DFT results

Calculations on Sc2Mo3O12 [Pbcn] with r²SCAN+U yield a modulus of rigidity of 24 GPa and an elastic modulus of 58 GPa.
With r2SCAN, we obtain for PbNbF6 [R-3m, No. 166] (remark: with spin-orbit coupling) an energy relative to the most stable decomposition products of 89 meV per atom.
Calculations on Pb2AcIBrF5 [C2, No. 5] with r²SCAN+rVV10 yield an atomic volume of 19.9 Å³/atom.
As measured, GeTe (R3m) has an optical gap of 0.5 eV. Calculations on GeTe (germanium(II) telluride) [Pca2_1, No. 29] with HSE06 yield a calculated energy band gap of 0.59 eV.
With r2SCAN, we obtain for Ag2Hg2SiS5 [C2, No. 5] a heat of formation of -0.36 eV/atom.
Calculations on LiNiVO4 (lithium nickel vanadate) [Imma, No. 74] with r²SCAN+U yield a minimum swap energy ΔE_swap over pairs of unlike atoms of 0.14 eV.
With r2SCAN, we obtain for the (001) surface of SrCu2GeSe4 [I-42m] an ionization potential (IP) of 5.14 eV.
Calculations on the neutral In vacancy in InZr2N2 [R3m, No. 160] with r2SCAN yield a change in net magnetic moment per vacancy of 0.00 μB.